Simulation summary

Compound & Case & Functional & Remark & IR band strength gained per cell, quoted for a single line with the same peak height [km/mol] \\
\hline
Ru(0001), with a quarter layer of O in hcp hollows (2×2) & gain peak (mostly the antisymmetric deformation of CH3 bonded to N; the highest in wavenumber of 3 such) in the infrared difference spectrum (after less before, reacting groups only, field normal to the surface, 20 cm-1 line width) of the step Hf(NMe2)4 → Hf(NMe2)3* + NMe2*, 1.0 nm² cell & r2SCAN+rVV10 & not checked against measurements; the product may have lower forms & 5.8 \\
amorphous InGaZnO4 with 6.9 OH per nm² & gain peak (mostly the O-H stretch of weakly hydrogen-bonded OH bonded to Ga and In) in the infrared difference spectrum (after less before, reacting groups only, field normal to the surface, 20 cm-1 line width) of the step O-Si(SiCl3)Cl2* + H2O → O-Si(SiCl3)Cl(OH)* + HCl (earlier: Si2Cl6 binds at O-H and loses Cl as HCl; SiCl3 = trichlorosilyl), 1.2 nm² cell & r2SCAN+rVV10 & not checked against measurements; one small patch, and a learned potential made the glass; the product may have lower forms & 5.1 \\
clean Si(001)-2×1 & gain peak (mostly the P-H stretch of PH2 bonded to Si) in the infrared difference spectrum (after less before, reacting groups only, field normal to the surface, 20 cm-1 line width) of the step PH3(g) → PH2* + H* (at the two atoms of one dimer (bare Si and bare C)), 2.4 nm² cell & r2SCAN+rVV10 & not checked against measurements; the product may have lower forms & 3.5 \\
α-cristobalite SiO2(101) with 4.9 single silanols per nm² & gain peak (mostly the O-C stretch of CH2 bonded to C and O) in the infrared difference spectrum (after less before, reacting groups only, field normal to the surface, 20 cm-1 line width) of the step O-H* + SiMe3(OEt) → O-SiMe2(OEt)* + CH4, 1.6 nm² cell & r2SCAN+rVV10 & not checked against measurements; the product may have lower forms & 59 \\
hydroxylated α-Al₂O₃(0001) surface with 15.3 bridging OH groups per nm² & gain peak (mostly the antisymmetric deformation of CH3 bonded to O) in the infrared difference spectrum (after less before, reacting groups only, field normal to the surface, 20 cm-1 line width) of the step O-H* + SiPh(OMe)3 → O-SiPh(OMe)2* + MeOH, 1.4 nm² surface cell & r2SCAN+rVV10 & not checked against measurements; the product may have lower forms & 3.5 \\
bare Mo(110) & gain peak (mostly the umbrella of CH3 bonded to Al) in the infrared difference spectrum (after less before, reacting groups only, field normal to the surface, 20 cm-1 line width) of the step AlHMe2 → AlMe2* + H*, 1.1 nm² cell & r2SCAN+rVV10 & not checked against measurements; the product may have lower forms & 3.9 \\
β-Si₃N₄(0001) with OH and NH coverages of 6.0 and 6.0 nm⁻² & gain peak (mostly the bend of NH bonded to two Si) in the infrared difference spectrum (after less before, reacting groups only, field normal to the surface, 20 cm-1 line width) of the step O-H* + HfCl4 → O-HfCl3* + HCl, 1.5 nm² surface cell & r2SCAN+rVV10 & not checked against measurements; the product may have lower forms & 13 \\
Ir(111) with no preadsorbed species & gain peak (mostly the bend of CH bonded to two C and Ir) in the infrared difference spectrum (after less before, reacting groups only, field normal to the surface, 20 cm-1 line width) of the step Pt(MeCp)Me3 → Pt(MeCp)Me2* + Me*, 1.0 nm² surface cell & r2SCAN+rVV10 & not checked against measurements; other bonds also changed, which the equation doesn't show; the product may have lower forms & 1.3 \\